| formula | system | method | Bader charge of Eu (average) [e] | Bader charge of Hf (average) [e] | Bader charge of Zr (average) [e] | Bader charge of O (average) [e] |
|---|---|---|---|---|---|---|
| europium-doped Hf₀.₅Zr₀.₅O₂, antipolar orthorhombic phase (Pbca), 12.5% of cation sites doped, 3.12% of oxygen sites vacant as compensation | stress-free, one quasi-random Hf14Zr14Eu4O62 cell | r2SCAN+rVV10 | 2.21 | 2.72 | 2.68 | -1.36 |